DFT results

crystal & symmetry & method & result \\
\hline
InGa₅ & Cmmm & DFT (r2SCAN) & NN Ga–Ga separation 2.77 Å; shortest In–Ga bond length 3.00 Å \\
Ba₂HTeF & I4̄m2 & r2SCAN+rVV10 shifted to the HSE06 gap & ordinary index no at 589 nm (E ⊥ c) 2.30; index of refraction along c at a wavelength of 589 nm 2.26 \\
AgSn₂(PO₄)₃ & R3̄ & DFT (r2SCAN) & ⟨q_Bader⟩(Ag) 0.78 e; ⟨q_Bader⟩(Sn) 2.78 e; ⟨q_Bader⟩(P) 3.91 e; ⟨q_Bader⟩(O) -1.51 e \\
Ta₂AuC & R3̄m & DFT (r2SCAN) & ⟨q_Bader⟩(Ta) 1.57 e; ⟨q_Bader⟩(Au) -1.07 e; ⟨q_Bader⟩(C) -2.07 e \\
CrHfSnO₆ & P3̄1c & r2SCAN+U & magnitude of the O quadrupole coupling constant 4.82 MHz; highest NQR transition frequency for O 1.40 MHz \\
YNi₂Ga₅ & Immm & DFT (r2SCAN) & Y 4d projected DOS at the Fermi level (states/eV per Y atom) 0.40; Ni 3d projected DOS at the Fermi level (states/eV per Ni atom) 0.32; Ga 4s projected DOS at the Fermi level (states/eV per Ga atom) 0.035; Ga 4p projected DOS at the Fermi level (states/eV per Ga atom) 0.18 \\
BiGaV2S6 & P21/m & r2SCAN+rVV10 & effective mass of electrons 7.40 mₑ \\
Pb₃Cd₂O₈ & C2/m & r2SCAN shifted to the HSE06 gap & refractive index extrapolated to infinite wavelength 2.20; electronic dielectric constant 4.84; optical constant n at 589 nm 2.45; Δn (long-wavelength limit) 0.042; birefringence at 589 nm 0.087; direct absorption onset at α = 1 μm⁻¹ 1.97 eV \\